{"compound": "surface reaction Ti(CH3)2* + H* → Ti(CH3)* + CH4* on the Si-terminated (111) surface of C54 TiSi2", "method": "rev-vdW-DF2", "remark": "a lower path, on which other bonds change too, may exist", "Ti-C distance in the transition state (breaking bond) [Å]": 2.22, "C-H distance in the transition state (forming bond) [Å]": 1.65, "magnitude of the transition state's imaginary frequency (rigid slab) [cm-1]": 793, "net Bader charge on the adsorbate in the transition state [e]": 0.39, "zero-point correction to the forward barrier [eV]": -0.06}
{"compound": "reaction Ti(N(CH3)2)2(C2H4)Cl* → Ti(N(CH3)2)2Cl* + C2H4* on Al-terminated Al3Ti(110)", "method": "rev-vdW-DF2", "remark": "DFT didn't follow the whole path", "Ti-C distance in the transition state (breaking bond) [Å]": 2.15, "magnitude of the transition state's imaginary frequency (rigid slab) [cm-1]": 137, "net Bader charge on the adsorbate in the transition state [e]": -1.92, "zero-point correction to the forward barrier [eV]": -0.05}
{"compound": "reaction Ti(CH3CH(CH2)CH3)F3* + H* → TiF3* + CH3CH(CH3)CH3* on Al-terminated γ-TiAl(110)", "method": "rev-vdW-DF2", "remark": "a much lower path may exist", "Ti-C distance in the transition state (breaking bond) [Å]": 2.25, "C-H distance in the transition state (forming bond) [Å]": 1.58, "magnitude of the transition state's imaginary frequency (rigid slab) [cm-1]": 772, "net Bader charge on the adsorbate in the transition state [e]": -1.80, "zero-point correction to the forward barrier [eV]": -0.04}